Simulation summary

1. Cu2InAlS4 [I-42m, tetragonal], -4.5% [001] uniaxial strain, lateral dimensions fixed: DFT (r2SCAN) calculated E_g (direct) 1.011 eV
2. La2Tl2SSe3 [P3m1, trigonal], at the lattice parameters of Y2Tl2SSe3: vdW-DF calculated E_g (direct) 2.055 eV
3. Cu2ZnSiS2Se2 [Fmm2, orthorhombic]: DD-r²SCANH calculated E_g (direct) 2.116 eV
4. In2AlGaSe4 [P1], -0.8% biaxial strain in the (001) plane: sX-LDA calculated E_g (direct) 1.084 eV